Computed values

crystal & space group & system & functional & remark & result \\
\hline
Ta2TiSiC4 & P3m1 & substitutional Bi on the Ta site (Bi_Ta) (site 1 of 2), 1-in-8 replacement & MS1 & - & electronic density of states near the Fermi level (within about 0.4 eV) 0.327 states/eV per atom \\
V3Cr5 & P4/mmm & - & HSE12s & - & electronic density of states near the Fermi level (within about 0.4 eV) 0.566 states/eV per atom \\
Ca3CoRhO6 & R-3c & neutral Ca antisite on the Co site (Ca_Co), supercell of 44 atoms & r2SCAN & doubtful: the run may have ended in a false, metastable or unconverged electronic or spin state & electronic density of states near the Fermi level (within about 0.4 eV) 0.367 states/eV per atom; electron spin polarization in an energy window around EF -69.67 % \\
1T-PtSe2 & P-3m1 & Sc substituting for Pt, 1 in 9 & HSE06 & - & electronic density of states near the Fermi level (within about 0.4 eV) 0.142 states/eV per atom \\
CaIr2SiGe & P4/nmm & neutral Ir antisite on the Ge site (Ir_Ge), supercell of 30 atoms & r2SCAN+D3(BJ)-ATM & - & electronic density of states near the Fermi level (within about 0.4 eV) 0.384 states/eV per atom \\
PbFe2HfO6 & Pmn21 & - & PBEsol & not the ground state & electronic density of states near the Fermi level (within about 0.4 eV) 0.600 states/eV per atom; electron spin polarization in an energy window around EF -53.73 %; largest on-site spin moment 2.820 μ_B \\
Fe7CoB4 & Amm2 & substitutional Mn on the Fe site (Mn_Fe) (site 2 of 5), 1-in-21 replacement & r2SCAN & - & electronic density of states near the Fermi level (within about 0.4 eV) 0.494 states/eV per atom; electron spin polarization in an energy window around EF -45.00 %; M_tot per cell 53.57 μ_B; largest on-site spin moment 2.675 μ_B \\
MnCoO4 & Imma & - & r2SCAN+rVV10 & - & electronic density of states near the Fermi level (within about 0.4 eV) 0.217 states/eV per atom; electron spin polarization in an energy window around EF -90.78 %; largest on-site spin moment 2.647 μ_B \\